Computed values

At the r2SCAN on r2SCAN+rVV10 geometries level, a surface Rh atom (bonded to 9 Rh, and to O of the adsorbate; 0.1 Å above the adsorbate-free surface's top heavy atom; one of 4 alike) beside reacted H2O2 (split into O (on Rh) and H2O (on Rh)) on clean Rh(111) surface (coverage 1.01 × 10¹⁴ cm⁻²) (remark: other products may be lower) shows a ground-state partial charge on Rh from Bader analysis of 0.15 e, a net Bader charge of the core-ionized rhodium atom, core-hole charge included of 0.02 e and a peak-to-peak variation of the initial-state rhodium 3d5/2 shift among like atoms of 0.14 eV. According to r2SCAN+rVV10, one Rh atom on a free-standing h-BN sheet, one layer thick, with a 21.8° grain boundary built from 5-7 dislocation cores with B-B bonds (adsorbed from above) has a Bader charge on the Rh atom of -0.38 e, a Hirshfeld spin population of Rh, N↑ − N↓ of 0.88 Bohr magnetons, a total magnetisation of 1 Bohr magnetons and a shortest Rh–B distance d_min of 1.97 Å. At the r2SCAN level, Rh substituted at the W position in non-crystalline W2C (sample mean, one value per site) (remark: a learned potential made the glass) shows a Bader charge on the Rh atom of -0.32 e, a V_Bader(Rh) of 15.2 Å3, a magnetic moment per Rh atom of 0.0 Bohr magnetons and a first-neighbour distance of the Rh atom of 2.16 Å. At the r2SCAN level, an Rh atom inserted into amorphous Cu50Zr50 (initially placed in the largest voids and relaxed, averaged over sites) (remark: a learned potential made the glass) shows a QB(Rh), relaxed site of -1.66 e, a volume assigned to rhodium at rest by Bader partitioning of the charge density of 22.4 Å3, a local magnetic moment of Rh in the relaxed position of 0.0 Bohr magnetons and a distance from Rh to its nearest neighbor at rest of 2.53 Å. At the r2SCAN+rVV10 level, Rh (single atom) / free-standing pristine 1L InSe (at the relaxed adatom position) shows a Bader charge on the Rh atom of -0.16 e, a Hirshfeld spin population of Rh, N↑ − N↓ of 0.56 Bohr magnetons, a total magnetisation of 1 Bohr magnetons, a shortest Rh–Se distance d_min of 2.30 Å and a shortest Rh–In distance d_min of 2.56 Å. According to r2SCAN, an Rh atom inserted into amorphous Ta40W35Si25 (initially placed in the largest voids and relaxed, averaged over sites) (remark: a learned potential made the glass) has a QB(Rh), relaxed site of -1.44 e, a volume assigned to rhodium at rest by Bader partitioning of the charge density of 18.0 Å3, a local magnetic moment of Rh in the relaxed position of 0.0 Bohr magnetons and a distance from Rh to its nearest neighbor at rest of 2.34 Å. At the r2SCAN level, an extra Rh atom in amorphous TaB2 (relaxed from the largest voids, mean over sites) (remark: a learned potential made the glass) shows a QB(Rh), relaxed site of -0.52 e, a volume assigned to rhodium at rest by Bader partitioning of the charge density of 14.2 Å3, a local magnetic moment of Rh in the relaxed position of 0.0 Bohr magnetons and a distance from Rh to its nearest neighbor at rest of 2.08 Å. According to r2SCAN+rVV10, free-standing monolayer 1T-PtSe2 with one Pt vacancy and one adsorbed Rh atom (as-landed position, atom supplied from below) has a Bader charge on the Rh atom of 0.29 e, a Hirshfeld spin population of Rh, N↑ − N↓ of 0.11 Bohr magnetons, a total magnetisation of 1 Bohr magnetons and a shortest Rh–Se distance d_min of 2.37 Å. At the r2SCAN level, substitutional rhodium in cubic Mo (space group Im-3m) shows a Bader charge on Rh of -0.96 e, a μ(Rh) of 0.0 Bohr magnetons, a relaxation volume of -1.7 Å3 and a closest Rh-Mo contact of 2.76 Å. At the r2SCAN level, an Rh atom inserted into amorphous W2N (initially placed in the largest voids and relaxed, averaged over sites) (remark: a learned potential made the glass) shows a QB(Rh), relaxed site of -0.49 e, a volume assigned to rhodium at rest by Bader partitioning of the charge density of 17.0 Å3, a local magnetic moment of Rh in the relaxed position of 0.0 Bohr magnetons and a distance from Rh to its nearest neighbor at rest of 2.25 Å. At the r2SCAN level, RhAl (space group Pm-3m) shows a Bader charge of Rh (on the site beside 8 Al and 6 Rh) of -2.08 e and a Bader charge of Al (on the site beside 8 Rh and 6 Al) of 2.08 e.